Calculated properties

[LAK on r2SCAN geometries] In2O3 in the amorphous phase, In atom (bonded to 6 O; 3.15 Å from the defect) at interstitial H (charge +1; as a hydroxyl; nearest metals In at 2.5 Å, In at 2.6 Å, In at 2.7 Å, In at 2.8 Å and In at 2.9 Å) (remark: such values missed their lab check, which had only other elements; a learned potential made the glass): C_Q(¹¹⁵In) = 263 MHz
[r2SCAN+rVV10] OH-terminated α-Al2O3(0001) with 15.3 bridging OH nm⁻², band of the O-H stretch of hydrogen-bonded OH bonded to two Al (the lower in wavenumber of 2 such; 3 modes per cell) at the reacting site before the step O-SiMe3* + ZnEt2 → O-ZnEt* + SiMe3Et (earlier: SiMe3(NMe2) binds at O-H and loses NMe2 as HNMe2), 1.4 nm² cell (remark: not checked against measurements): infrared intensity per cell for polarization perpendicular to the surface = 4.6 km/mol
[CCSD(T)//ωB97X-D3(BJ)] gas-phase ion-pair formation e⁻ + SiBr(NMe2)2 → Si(NMe2)2⁺ + Br⁻ + e⁻ (remark: not checked against measurements): minimum energy thermochemically required for the reaction at 0 K = 6.41 eV
[r2SCAN on HSE06 geometries] HfSiO4 (space group I4_1/amd), Ti dopant on a Hf site adjacent to a Si-site vacancy (Ti_Hf–V_Si), charge -1, spin 1/2, about C2v symmetry, nucleus: Hf with 8 O at 2.10 to 2.26 Å, 4.78 Å from the atom with the most spin, mean of 2 alike (remark: the isotropic part lacks core polarization): ¹⁷⁷Hf isotropic hyperfine parameter a_iso = -0.72 MHz, ¹⁷⁷Hf anisotropic hyperfine parameter b (A∥ = a + 2b) = -0.03 MHz